Simulation summary

Crystal; Space group; System; Functional; Result
Cs2Pb2Cl3Br3; Cm; +1.6% biaxial strain in the (100) plane; PBEsol; hole effective mass (harmonic mean over directions) 0.241 m_e
ordered Ga0.75Al0.25N; Cm; +3% biaxial strain in the (100) plane; PBE; "hole effective mass (harmonic mean over directions) 0.430 m_e; strain-induced change in total energy 24.50 meV/atom; direction-averaged in-plane stress σip (positive for tension) 10.92 GPa"